Calculated properties

crystal	system	functional	remark	result
HfO$_2$ on (001)-oriented Ge	added Cl atom (bonded to 1 Ge at 2.22 Å and 1 Hf at 3.03 Å with an angle of 125°; 1.2 Å into the amorphous HfO2 from the interface) at a Ge dangling bond (backed by three Ge) with added Cl (charge 0; 0.2 Å into the amorphous HfO2 from the interface) in a stack	PBEsol ΔSCF on HSE06 geometries	atoms' shifts narrowly missed their lab check; one small model of the interface; includes a wider rearrangement of the stack	Cl 2p3/2 peak position in binding energy (zero at the Ge VBM, one-point experimental calibration) 199.03 eV
HfO$_2$($\bar{1}$11) (monoclinic, hydroxylated, 2.3 terminal OH + 2.3 bridging OH + 2.3 H$_2$O per nm²)	Cl atom (bonded to Hf, and to Hf of the surface) of intact adsorbed HfCl4, coverage 0.76 per nm²	r²SCAN ΔSCF on r²SCAN+rVV10 geometries	its lab check passed, but had no case like this; a bond of the surface opens	Cl 2p3/2 binding energy (referenced to the vacuum level of the adsorbate-free surface, calibrated to one measured line) 203.98 eV